DFT results

PET-OMat-S+D3(BJ) (machine-learned potential) gives the (10-10) surface of hexagonal ordered ZnS0.5Se0.5 (space group #186) (10.3 Å thick layer) a γ_surf of 0.7 J/m².
Measurements on Cu (Fm-3m) find a mean surface energy of 1.7 J/m² (approximate, solid-vapour). PET-MAD-S 1.6 (machine-learned potential) predicts that the (311) surface of fcc copper (10.8 Å thick layer) has a γ_surf of 1.9 J/m².
PBE predicts that the (001) surface of Y2HfO5 (space group Cmcm) (16.3 Å film) has a γ_surf of 1.2 J/m².
PBE predicts that the (100) surface of rutile germanium oxide (8.9 Å thick layer) (remark: doubtful: it includes the strain energy of another functional's geometry) has a γ_surf of 0.8 J/m².
r2SCAN+D3(BJ) gives the (11-20) surface of delta′-NbN (space group P63/mmc) (4.5 Å film) a γ_surf of 3.2 J/m².
When the (110) surface of ZnTe (F-43m) is measured, the surface energy is 0.56 J/m² ((110) face, fracture energy, fracture experiments). PBE+D3(BJ) predicts that the (110) surface of zincblende zinc telluride (8.7 Å thick layer) (remark: doubtful: it includes the strain energy of another functional's geometry) has a γ_surf of 0.4 J/m².
SevenNet-l3i5 (machine-learned potential) gives the (100) surface of tetragonal YMnSi (space group #129) (9.7 Å thick layer) a γ_surf of 1.6 J/m².
r2SCAN predicts that the (001) surface of B20 ruthenium monosilicide (11.8 Å thick layer) has a γ_surf of 2.3 J/m².
r2SCAN predicts that the (100) surface of Ru2GeSi (space group P21) (14.4 Å film) (remark: doubtful: it includes the strain energy of another functional's geometry) has a γ_surf of 1.9 J/m².
MACE-MPA-0 (machine-learned potential) predicts that the (110) surface of tetragonal Ti3NbN4 (space group #123) (8.6 Å thick layer) has a γ_surf of 1.1 J/m².
PBEsol predicts that the (001) surface of rocksalt silver monochloride (space group #225) (10.9 Å thick layer) has a γ_surf of 0.2 J/m².
rigid-ion Morse (force field) predicts that the (100) surface of orthorhombic strontium zirconium oxide (space group #62) (8.7 Å thick layer) has a γ_surf of 1.9 J/m².
PET-OMat-S (machine-learned potential) predicts that the (11-20) surface of rhombohedral CaGeSi (space group #160) (5.9 Å thick layer) has a γ_surf of 0.8 J/m².
PBE predicts that the (0001) surface of beta-Ge3N4 (space group P63/m) (6.2 Å film) (remark: doubtful: it includes the strain energy of another functional's geometry) has a γ_surf of 1.8 J/m².
In experiments on the (110) surface of ZnSe (F-43m), the surface energy is 0.6 J/m² ((110) face, fracture energy, fracture experiments). PBE predicts that the (110) surface of zinc-blende ZnSe (space group F-43m) (12.0 Å film) has a γ_surf of 0.3 J/m².
SevenNet-0 (machine-learned potential) predicts that the (11-20) surface of rhombohedral ordered HgS0.5Te0.5 (space group #160) (4.4 Å thick layer) has a γ_surf of 0.0 J/m².